Simulation summary

[r²SCAN+rVV10] rhombohedral PtTe(0001) on cubic SiC2N4(100): minimum distance across the interface d_min = 2.13 Å, dipole potential step across the interface = -1.96 eV
[r²SCAN+rVV10] monolayer CdCl2 stacked on monolayer ZrSe3: adhesion energy = 11.5 meV Å⁻², interlayer distance = 3.47 Å, interlayer dipole step = -0.0312 eV
[DFT (r2SCAN)] TaW (Cmmm): bulk modulus B = 256 GPa
[r²SCAN+rVV10] cubic Ti3InN(100) on cubic Al(100): separation work = 2.49 J m⁻², minimum distance across the interface d_min = 2.09 Å, contact potential Vc = -0.678 eV
[r²SCAN+rVV10] orthorhombic SiB3(110) on tetragonal Ga2AsP(001) [zincblende (100)]: separation work = 2.20 J m⁻², minimum distance across the interface d_min = 1.92 Å, dipole potential step across the interface = -0.132 eV
[r²SCAN+rVV10 with HSE06 band edges] monolayer GaS stacked on monolayer BiI3: band offset CBM(GaS) − CBM(BiI3) = 1.12 eV
[r²SCAN+rVV10 with HSE06 band edges] NiTe2 contact to single-layer HfS2 (remark: this method failed a lab check: a barrier's change between two contacts, against spectra): electron injection barrier = 0.288 eV, hole injection barrier = 1.76 eV
[r²SCAN+rVV10 with HSE06 band edges] Fm-3m Ir(111) on Pn-3m SiC2N4(111) (remark: this method failed a lab check: a barrier's change between two metals on one substrate): electron injection barrier = 2.96 eV, hole injection barrier = 2.60 eV
[r²SCAN+rVV10 with HSE06 band edges] tetragonal KAlF4(001)/cubic SrO(100): band offset VBM(KAlF4) − VBM(SrO) = -4.83 eV, band offset CBM(KAlF4) − CBM(SrO) = 0.0923 eV
[r²SCAN+rVV10] monolayer MoSTe stacked on monolayer antimonene: adhesion energy = 13.7 meV Å⁻², interlayer distance = 3.94 Å, interlayer dipole step = -0.123 eV
[r²SCAN+rVV10 with HSE06 band edges] cubic AuZn(110)/cubic CaO(100) (remark: this method failed a lab check: a barrier's change between two metals on one substrate): electron injection barrier = 2.77 eV, hole injection barrier = 2.54 eV
[r²SCAN+rVV10 with HSE06 band edges] cubic TiN(100)/monoclinic SrBi2O4(100) (remark: this method failed a lab check: a barrier's change between two metals on one substrate): electron injection barrier = 0.203 eV, hole injection barrier = 3.33 eV
[r²SCAN+rVV10 with HSE06 band edges] monolayer MgCl2 stacked on monolayer WTe2 (remark: this method failed a lab check: barrier for holes): band offset VBM(WTe2) − VBM(MgCl2) = 4.53 eV
[DFT (r2SCAN)] Zn3BeSe4 (P-43m), (211) surface plane: surface energy per unit area = 0.7 J m⁻²
[r²SCAN+rVV10] cubic C(111) on cubic BaF2(111): minimum distance across the interface d_min = 1.52 Å
[r²SCAN+rVV10] Fm-3m CaO(100) on P63/mmc WSe2(0001): separation work = 0.390 J m⁻², minimum distance across the interface d_min = 3.20 Å, dipole potential step across the interface = -0.237 eV
[r²SCAN+rVV10] orthorhombic PtO2(010) on orthorhombic GdScO3(100): separation work = 2.76 J m⁻², minimum distance across the interface d_min = 1.96 Å, dipole potential step across the interface = 3.00 eV
[r²SCAN+rVV10] monoclinic TaSb2(001) on orthorhombic Ti9Se2(010): separation work = 2.44 J m⁻², minimum distance across the interface d_min = 2.53 Å, contact potential Vc = -0.329 eV
[r²SCAN+rVV10] Fm-3m Al(111) on I4/mcm TlInTe2(110), fit 2: minimum distance across the interface d_min = 2.89 Å, dipole potential step across the interface = 0.246 eV
[r²SCAN+rVV10] RhTe2 contact to single-layer InSe: energy per unit area to separate the interface into unrelaxed slabs = 0.304 J m⁻², interlayer distance = 3.25 Å, WF of the contact = 5.16 eV, VL shift on addition of the two-dimensional layer = -0.244 eV
[r²SCAN+rVV10 with HSE06 band edges] cubic Pd(111)/hexagonal Al5C3N(0001), lattice match 2 (remark: this method failed a lab check: a barrier's change between two metals on one substrate): electron injection barrier = 1.11 eV, hole injection barrier = 1.19 eV
[r²SCAN+rVV10 with HSE06 band edges] Fm-3m AgCl(100) on I4/mmm Sr2TiO4(001): band offset VBM(AgCl) − VBM(Sr2TiO4) = 0.944 eV, band offset CBM(AgCl) − CBM(Sr2TiO4) = -0.231 eV
[r²SCAN with HSE06 band edges] InAs(001) with a Pt2Si overlayer (remark: this method failed a lab check: a barrier's change between two contacts on one III–V crystal; this method failed a lab check: a barrier's change between two nitrides or other such compounds on Si or Ge): electron injection barrier = -0.200 eV, hole injection barrier = 0.449 eV
[r²SCAN+rVV10] F-43m ScAuSn(100) on P63mc CdS(10-10): separation work = 0.967 J m⁻², minimum distance across the interface d_min = 2.51 Å, dipole potential step across the interface = -0.822 eV